First-principles data

Q: What does r2SCAN+U+rVV10 give for KVO3 [Pbcm]?
A: The crystal density is 3.02 g/cm3 and the formation energy ΔEcp relative to the most competing phases is -20 meV per atom.
In the lab, it shows a density of 2.848 g/cm³ (orthorhombic, calculated from measured cell, X-ray density).

Q: What does r²SCAN give for In2Hf3S6 [P-31m]?
A: The crystal density is 5.95 g/cm3, the formation energy ΔEcp relative to the most competing phases is 64 meV per atom, the E_coh is 5.20 eV per atom and the N(EF) is 0.31 per eV per atom.

Q: What does r²SCAN give for Ba8Zr3Sb4O24 [Pm-3m]?
A: The crystal density is 6.53 g/cm3, the formation energy ΔEcp relative to the most competing phases is 5 meV per atom and the E_coh is 5.72 eV per atom.

Q: What does r²SCAN give for NiAs-type TiSb?
A: The crystal density is 6.39 g/cm3, the formation energy ΔEcp relative to the most competing phases is -54 meV per atom, the E_coh is 4.18 eV per atom and the N(EF) is 0.77 per eV per atom.

Task: estimate the r²SCAN result for Mg2SeS [Pmc21].
Answer: crystal density 2.73 g/cm3, formation energy ΔEcp relative to the most competing phases 15 meV per atom and E_coh 3.78 eV per atom

Task: estimate the r2SCAN+rVV10 result for ThRh2As [Pnma].
Answer: crystal density 11.64 g/cm3, E_coh 6.27 eV per atom and N(EF) 0.53 per eV per atom

Q: What does r²SCAN give for ordered GeTe0.5Se0.5 [R3m]?
A: The crystal density is 5.31 g/cm3, the formation energy ΔEcp relative to the most competing phases is 18 meV per atom and the E_coh is 3.27 eV per atom.

Task: estimate the r²SCAN result for Cd2NbSbO7 [Imma].
Answer: crystal density 6.59 g/cm3, formation energy ΔEcp relative to the most competing phases 0 meV per atom and E_coh 4.75 eV per atom

Q: What does r²SCAN give for MgFeO2 [I41/amd]?
A: The crystal density is 4.85 g/cm3, the formation energy ΔEcp relative to the most competing phases is 121 meV per atom and the E_coh is 5.10 eV per atom.

Task: estimate the r²SCAN result for MgTa6O16 [Pmm2].
Answer: crystal density 8.54 g/cm3 and E_coh 7.19 eV per atom

Q: What does r2SCAN+rVV10 give for Si16O31 [P312]?
A: The crystal density is 2.17 g/cm3, the formation energy ΔEcp relative to the most competing phases is 59 meV per atom and the E_coh is 6.48 eV per atom.

Task: estimate the r2SCAN+rVV10 result for CdZn2Be2S5 [P21].
Answer: crystal density 3.87 g/cm3, formation energy ΔEcp relative to the most competing phases 25 meV per atom and E_coh 3.80 eV per atom

Q: What does r2SCAN+rVV10 give for InSe [C2/m]?
A: The crystal density is 5.52 g/cm3, the formation energy ΔEcp relative to the most competing phases is 27 meV per atom and the E_coh is 3.30 eV per atom.
In experiments on InSe (phase not stated), the density is 5.55 g/cm³.

Task: estimate the r²SCAN result for LiTcP [P4/nmm].
Answer: crystal density 4.92 g/cm3, formation energy ΔEcp relative to the most competing phases 104 meV per atom, E_coh 4.31 eV per atom and N(EF) 0.55 per eV per atom

Task: estimate the r²SCAN result for Al3O3(PO4) [C2].
Answer: crystal density 2.76 g/cm3, formation energy ΔEcp relative to the most competing phases 92 meV per atom and E_coh 6.07 eV per atom

Task: estimate the r2SCAN+U result for Sr12Fe7WO28 [P4mm].
Answer: crystal density 5.62 g/cm3, formation energy ΔEcp relative to the most competing phases 8 meV per atom and N(EF) 0.10 per eV per atom

Q: What does r²SCAN give for Be2Si [Fm-3m]?
A: The crystal density is 2.08 g/cm3, the formation energy ΔEcp relative to the most competing phases is 251 meV per atom, the E_coh is 3.84 eV per atom and the N(EF) is 0.12 per eV per atom.

Q: What does r²SCAN give for NaGdCd10O8S4 [P1]?
A: The crystal density is 5.67 g/cm3, the formation energy ΔEcp relative to the most competing phases is 135 meV per atom and the E_coh is 3.35 eV per atom.

Q: What does r²SCAN give for TaCoB [Pnma]?
A: The crystal density is 12.90 g/cm3, the formation energy ΔEcp relative to the most competing phases is 41 meV per atom, the E_coh is 6.86 eV per atom and the N(EF) is 0.64 per eV per atom.

Task: estimate the r2SCAN+rVV10 result for CsSnGeSiP3 [C2/m].
Answer: crystal density 3.88 g/cm3, formation energy ΔEcp relative to the most competing phases 33 meV per atom and E_coh 3.70 eV per atom

Q: What does r²SCAN give for Sc3ZrN4 [Cmmm]?
A: The crystal density is 5.08 g/cm3, the formation energy ΔEcp relative to the most competing phases is -1 meV per atom, the E_coh is 6.78 eV per atom and the N(EF) is 0.15 per eV per atom.

Q: What does r²SCAN give for HgGeF6 [R-3]?
A: The crystal density is 6.00 g/cm3, the formation energy ΔEcp relative to the most competing phases is -90 meV per atom and the E_coh is 3.48 eV per atom.

Task: estimate the r2SCANh result for Ca7Y5Os4O24 [P1].
Answer: crystal density 6.09 g/cm3

Task: estimate the r²SCAN result for Ca2ZrO4 [Pbam].
Answer: crystal density 4.22 g/cm3, formation energy ΔEcp relative to the most competing phases -7 meV per atom and E_coh 6.53 eV per atom